- rutile TiO2 with 2 Al for Ti and 1 O vacancy in 16 formula units, lowest arrangement found, (100) film at -1% biaxial strain, space group Cm, the ideal rutile cell's axes: PBEsol (remark: not checked against measurements; the rutile cell can't hold a distortion that may lower it; undoped rutile TiO2 comes out much too soft; includes local shifts around the defects) mean polar displacement of Ti along a 0.036 Å, mean polar displacement of Ti along b 0.034 Å, mean polar displacement of Ti along c 0.000 Å
- perovskite (SrTiO₃)_8 containing 6 substitutional Sn at Ti positions, SG P21, 1 SQS cell, unstressed, pc axes a ≤ b ≤ c: PBEsol (remark: not checked against measurements; omits the quantum motion that keeps real SrTiO3 non-polar; includes local shifts around the defects) mean polar displacement of Ti along a 0.000 Å, mean polar displacement of Ti along b 0.000 Å, mean polar displacement of Ti along c 0.117 Å, ionic polarization from formal charges 5.0 μC/cm²
- (La, F) co-doped rutile TiO₂ with 2 La replacing Ti and 2 F replacing O in 8 formula units, lowest-energy arrangement identified, zero stress, space group P1, ideal rutile cell setting with a ≤ b: PBEsol (remark: not checked against measurements; the rutile cell is partly reconstructed; undoped rutile TiO2 comes out much too soft; includes local shifts around the defects) mean polar displacement of Ti along a 0.033 Å, mean polar displacement of Ti along b 0.006 Å, mean polar displacement of Ti along c 0.019 Å, ionic polarization from formal charges 6.3 μC/cm²
- SrTiO₃ in its perovskite form, (001) film at 0% biaxial strain, space group Cc, pseudocubic axes a ≤ b: r2SCAN+rVV10 (remark: not checked against measurements; functionals disagree on how polar it is; its symmetry isn't settled; omits the quantum motion that keeps real SrTiO3 non-polar) mean polar displacement of Ti along a 0.037 Å, mean polar displacement of Ti along b 0.037 Å, mean polar displacement of Ti along c 0.034 Å
- (Al, Ta) co-doped rutile TiO₂ with 1 Al and 1 Ta on Ti sites in 8 formula units, (101) epilayer commensurately strained on SnO₂, most stable atomic arrangement identified, sp. gr. P1, crystallographic axes of ideal rutile: PBEsol (remark: not checked against measurements; for one orientation of the dopants; undoped rutile TiO2 comes out much too soft; includes local shifts around the defects) mean polar displacement of Ti along a 0.063 Å, mean polar displacement of Ti along b 0.004 Å, mean polar displacement of Ti along c 0.010 Å
- perovskite cell of 8 SrTiO₃ units with co-substitution of 1 Ti by Zn and 2 Sr by La, minimum-energy configuration among those sampled, fully optimized, P1 symmetry, a ≤ b ≤ c in pseudocubic notation: r2SCAN+rVV10 (remark: not checked against measurements; omits the quantum motion that keeps real SrTiO3 non-polar; includes local shifts around the defects) mean polar displacement of Ti along a 0.041 Å, mean polar displacement of Ti along b 0.029 Å, mean polar displacement of Ti along c 0.047 Å
- rutile TiO2 with 2 Al for Ti and 2 interstitial Li in 8 formula units, lowest arrangement found, stress-free, space group C2, the ideal rutile cell's axes a ≤ b: r2SCAN+rVV10 (remark: not checked against measurements; undoped rutile TiO2 comes out much too soft; includes local shifts around the defects) mean polar displacement of Ti along a 0.000 Å, mean polar displacement of Ti along b 0.000 Å, mean polar displacement of Ti along c 0.023 Å, ionic polarization from formal charges 0.7 μC/cm²
- TiO₂ (anatase, 12 f.u.) with 2 of the Ti sites occupied by Nd and 1 of the O sites vacant, most stable of the configurations tested, unstressed, P1 space group, axes in the ideal anatase setting with a ≤ b: LDA (remark: not checked against measurements; the anatase cell is partly reconstructed; includes local shifts around the defects) mean polar displacement of Ti along a 0.033 Å, mean polar displacement of Ti along b 0.023 Å, mean polar displacement of Ti along c 0.009 Å, ionic polarization from formal charges 12.1 μC/cm²
- TiO₂ (anatase, 12 f.u.) with 1 of the Ti sites occupied by Pb and 1 of the O sites vacant, most stable of the configurations tested, unstressed, P1 space group, axes in the ideal anatase setting with a ≤ b: LDA (remark: not checked against measurements; the anatase cell is partly reconstructed; includes local shifts around the defects) mean polar displacement of Ti along a 0.051 Å, mean polar displacement of Ti along b 0.002 Å, mean polar displacement of Ti along c 0.044 Å, ionic polarization from formal charges 12.5 μC/cm²
- rutile TiO2 with 2 In for Ti and 2 interstitial H in 8 formula units, lowest arrangement found, stress-free, space group Ima2, the ideal rutile cell's axes a ≤ b: PBEsol (remark: not checked against measurements; undoped rutile TiO2 comes out much too soft; includes local shifts around the defects) mean polar displacement of Ti along a 0.051 Å, mean polar displacement of Ti along b 0.051 Å, mean polar displacement of Ti along c 0.000 Å, ionic polarization from formal charges 9.7 μC/cm²
- TiO₂ (anatase, 16 f.u.) with 1 of the Ti sites occupied by Sr and 1 of the O sites vacant, minimum-energy configuration among those sampled, fully optimized, Pm symmetry, axes as in undistorted anatase, ordered a ≤ b: PBEsol (remark: not checked against measurements; includes local shifts around the defects) mean polar displacement of Ti along a 0.015 Å, mean polar displacement of Ti along b 0.000 Å, mean polar displacement of Ti along c 0.036 Å
- perovskite (SrTiO₃)_8 containing 2 substitutional Sn at Ti positions, one quasi-random cell, stress-free, space group Cmc21, pseudocubic axes a ≤ b ≤ c: LDA (remark: not checked against measurements; omits the quantum motion that keeps real SrTiO3 non-polar; includes local shifts around the defects) mean polar displacement of Ti along a 0.060 Å, mean polar displacement of Ti along b 0.000 Å, mean polar displacement of Ti along c 0.000 Å
- perovskite (SrTiO₃)_4 containing 1 substitutional Hf at Ti positions, pseudomorphic (001) film on SrVO₃, P4 phase, pseudocubic frame with a ≤ b: PBEsol (remark: not checked against measurements; for one orientation of the dopants; omits the quantum motion that keeps real SrTiO3 non-polar; includes local shifts around the defects) mean polar displacement of Ti along a 0.000 Å, mean polar displacement of Ti along b 0.000 Å, mean polar displacement of Ti along c 0.125 Å
- anatase TiO2 with 1 Zn for Ti and 1 O vacancy in 16 formula units, lowest arrangement found, stress-free, space group Pm, the ideal anatase cell's axes a ≤ b: r2SCAN+rVV10 (remark: not checked against measurements; includes local shifts around the defects) mean polar displacement of Ti along a 0.000 Å, mean polar displacement of Ti along b 0.003 Å, mean polar displacement of Ti along c 0.006 Å
- perovskite (BaTiO₃)_8 cell with Ga occupying 1 and Nb occupying 1 of the Ti positions, lowest-energy configuration found, zero stress, space group Cm, pseudocubic axes with a ≤ b ≤ c: PBEsol (remark: not checked against measurements; includes local shifts around the defects) mean polar displacement of Ti along a 0.063 Å, mean polar displacement of Ti along b 0.063 Å, mean polar displacement of Ti along c 0.114 Å
- anatase TiO2 with 1 Ba for Ti and 1 O vacancy in 8 formula units, lowest arrangement found, stress-free, space group Cm, the ideal anatase cell's axes a ≤ b: r2SCAN+rVV10 (remark: not checked against measurements; the anatase cell is probably only metastable; the anatase cell is partly reconstructed; an anion lies between two sites, so this means little; functionals give different space groups; includes local shifts around the defects) mean polar displacement of Ti along a 0.000 Å, mean polar displacement of Ti along b 0.163 Å, mean polar displacement of Ti along c 0.164 Å